First-principles data

the reaction Rh(cyclo[CCH2CH2CHCHCH2CH2CH])(Cp)* → Rh(Cp)* + cyclo[CCH2CH2CHCHCH2CH2CH]* on Rh(211) by RPBE//rev-vdW-DF2 (remark: the barrier may be far too high, as the path may not begin at the reactant's lowest pose; only an estimate, as no saddle converged) -> activation energy from the adsorbed reactant 1.26 eV
reaction RuCp2* → Ru(cyclo[CCHCHCHCH])(Cp)* + H* on Ru(0001) precovered with 1.3 (Cp) per nm², in-plane cell area 1.59 nm² by RPBE//rev-vdW-DF2 (remark: the reactant is unbound in this method, so this means little) -> activation energy from the adsorbed reactant 0.75 eV
cyclo[CH₂CHCHCHCH₂CHCHCH]* → cyclo[CH₂CHCHCHCHCHCHCH]* + H* on Al-terminated θ-CuAl₂(001) by optB88-vdW//rev-vdW-DF2 (remark: the same calculation in rev-vdW-DF2 missed its lab check) -> activation energy from the adsorbed reactant 1.13 eV
the reaction Al(CH3)2ClF* → Al(CH3)ClF* + CH3* on Al/Ir-terminated IrAl(110) by rev-vdW-DF2 (remark: this method missed its lab check; the saddle has no imaginary mode on a rigid slab; the barrier may be too low, as DFT didn't follow the whole path; the top lies below the separated reactants or products) -> activation energy from the adsorbed reactant -0.02 eV
CH₃C(O)CHCCH₂ dissociation into CH₃CO and CH₂CCH on the Si-terminated (011) surface of IrSi (lattice axes b < a < c) by RPBE//rev-vdW-DF2 -> activation energy from the adsorbed reactant 1.06 eV, transition-state energy referenced to the vapor-phase reactant -0.48 eV
the reaction Ti(HN(CH3)2)(NH)* → Ti(NH)* + HN(CH3)2* on N/Ti-terminated TiN(100) by r²SCAN+rVV10//rev-vdW-DF2 (remark: the same calculation in rev-vdW-DF2 missed its lab check) -> activation energy from the adsorbed reactant 0.96 eV
the reaction CO* → C* + O* on Mo(110) precovered with 7.1 CO per nm², 1.12 nm² cell by RPBE//rev-vdW-DF2 (remark: the barrier may be too high, as the path starts above the reactants' lowest state) -> activation energy from the adsorbed reactant 1.42 eV, ETS(covered) − ETS(clean), both relative to the gas phase 0.83 eV
CH₃CH₂CH₂CH₃(ads) → CH₃CH₂CH₂CH₂(ads) + H(ads) on Al-terminated RuAl(100) by optB88-vdW//rev-vdW-DF2 (remark: the same calculation in rev-vdW-DF2 missed its lab check) -> activation energy from the adsorbed reactant 1.54 eV, transition-state energy referenced to the vapor-phase reactant 1.08 eV
MoO(NH)(OH)* decomposition to MoO₂(NH)* + H* over Mo/N-terminated β-Mo₂N(001) by r²SCAN+rVV10//rev-vdW-DF2 (remark: the same calculation in rev-vdW-DF2 missed its lab check; the program warned about an electronic state) -> activation energy from the adsorbed reactant 0.85 eV
the reaction BHI2* → BI2* + H* on Cu(111) by optB88-vdW//rev-vdW-DF2 (remark: the same calculation in rev-vdW-DF2 missed its lab check; only an estimate, as no saddle converged) -> activation energy from the adsorbed reactant 0.08 eV, transition-state energy referenced to the vapor-phase reactant -0.60 eV
reaction Ti(N(CH3)2)4* → Ti(CH3NCH2)(N(CH3)2)3* + H* on Si-terminated C54-TiSi2(111) by optB88-vdW//rev-vdW-DF2 (remark: the same calculation in rev-vdW-DF2 missed its lab check; the barrier may be too low, as DFT didn't follow the whole path) -> activation energy from the adsorbed reactant 1.25 eV, transition-state energy referenced to the vapor-phase reactant -0.73 eV
reaction Ni(Me-amd)* → Ni(CH3NC(CH3)NCH2)* + H* on Al/Ni-terminated NiAl(110), Me-amd: N,N'-dimethylacetamidinate by rev-vdW-DF2 (remark: this method missed its lab check) -> activation energy from the adsorbed reactant 1.12 eV